Within PBEsol, ordered In0.5GaAl0.5O3 (R3, no. 146) is found to have a CBM effective mass of 0.24 m0.
ordered Sn0.25Ge0.75Te0.125S0.125Se0.75 (Cm, no. 8) was studied in optB86b-vdW, where its CBM effective mass equals 0.29 m0.
A two-dimensional (2D) nanosheet of 2H-WSSe (P63mc, no. 186) (3L) was studied in PBE (remark: doubtful: the gap is so narrow that the bands may be inverted), where its CBM effective mass equals 0.32 m0.
Within PBE+D3(BJ), Bi4Sb4S6Te5Se (Pm) is found to have a CBM effective mass of 0.19 m0.
Within GLLB-SC, a two-dimensional (2D) nanosheet of ordered SnS0.5Se0.5 (P21/m, no. 11) (1 monolayer) is found to have a CBM effective mass of 0.22 m0.
Within r2SCAN, ordered AlSb0.75P0.25 (P-43m, no. 215) is found to have a CBM effective mass of 0.21 m0.
Within SCAN, K2MgH2F2 (I4/mmm) is found to have a CBM effective mass of 0.71 m0.
β-InSe (P63/mmc, no. 194) was studied in r2SCAN+D3(BJ)-ATM, where its CBM effective mass equals 0.12 m0. In experiments on InSe (phase not stated), the electron mass is 0.143 m_e.
Within WC, In2GaAl3P6 (P31m) is found to have a CBM effective mass of 0.32 m0.
ZrTi3S7O (Cm, no. 8) was studied in PBEsol (remark: doubtful), where its CBM effective mass equals 1.69 m0.
Within rVV10, a two-dimensional (2D) nanosheet of BP (P63/mmc, no. 194) (2L) is found to have a CBM effective mass of 0.09 m0.
Within PBEsol, In2GeSiO7 (Cm, no. 8) is found to have a CBM effective mass of 0.29 m0.
Within PBE+rVV10L, ordered In0.5Al0.375Ga0.125S0.5Se0.5 (Pm, no. 6) is found to have a CBM effective mass of 0.17 m0.
HfZr2Se6 (R-3, no. 148) was studied in r2SCAN, where its CBM effective mass equals 0.51 m0.
Within LDA, ordered InTe0.5Se0.25S0.25 (Pm, no. 6) (remark: doubtful: the gap is so narrow that the bands may be inverted) is found to have a CBM effective mass of 0.06 m0.
Within PBEsol, Y3In2Ga3N8 (Cm) is found to have a CBM effective mass of 0.16 m0.
Hf2Sn2S3Se5 (Cm) was studied in r2SCAN+D3(BJ), where its CBM effective mass equals 0.76 m0.
Sr3SnHfTiO9 (Amm2, no. 38) was studied in PBEsol (remark: doubtful), where its CBM effective mass equals 1.89 m0.
Within r2SCAN+rVV10, ordered Hf0.5Zr0.5Cl4 (P2, no. 3) (remark: doubtful) is found to have a CBM effective mass of 6.29 m0.
Within LDA, GeSb2S2Te2 (R3m, no. 160) is found to have a CBM effective mass of 0.16 m0.
ordered Zn0.5Cd0.5Ge0.5Si0.5O3 (Pc, no. 7) was studied in r2SCAN, where its CBM effective mass equals 0.27 m0.
Within LDA, a two-dimensional (2D) nanosheet of 3R-WS2 (3L) (remark: doubtful) is found to have a CBM effective mass of 0.30 m0.
Within rVV10, a sheet of V2MoO8 (Cm) (1 layer) is found to have a CBM effective mass of 0.99 m0.
In3Ga3S2Se4 (Cm, no. 8) was studied in PBE+D3(BJ), where its CBM effective mass equals 0.11 m0.